Computed values

crystal; space group; theory; theoretical G0W0+SOC direct band gap [eV]; theoretical direct QP gap minus fundamental QP gap (G_0W_0, SOC included) [eV]
Cd2SnSiP4; I-4; G₀W₀@r2SCAN (with r2SCAN's spin-orbit coupling added); 1.97; 0.00
Pb2OSe; P21/m; G₀W₀@r2SCAN (with r2SCAN's spin-orbit coupling added); 2.04; 0.00
MgBeGe2As4; I-4; G₀W₀@r2SCAN (with r2SCAN's spin-orbit coupling added); 1.63; 0.19
cubic GaAs; -; G₀W₀@r2SCAN (with r2SCAN's spin-orbit coupling added); 1.46; 0.00